With DFT-r2SCAN, we obtain for Gd3AlN (Pm-3m) a magnetic moment of 4.36 μ_B/atom.
With DFT-r2SCAN, we obtain for Li7LaP2 (R-3m, No. 166) a magnetic moment of 0.00 μ_B/atom.